formula; system; functional; residual Se vacancy count; residual W vacancy count; number of displaced atoms remaining (interstitial, off-site or antisite); number of atoms relocated to another lattice site of their own species; final PKA displacement [Å]
WSe2; recoiling Se atom, 2H polytype, bonded to 3 W, 150-atom cell at 0 K, at r2SCAN+rVV10's lattice, kicked along [-0.18 -0.82 1 0.12], 50° from pointing at a bonded neighbour, on a line that passes 0.8 Å from the W atom 4.1 Å ahead, one trajectory after a recoil of 51.4 eV; r2SCAN molecular dynamics; 1; 0.00; 1; 1; 3.2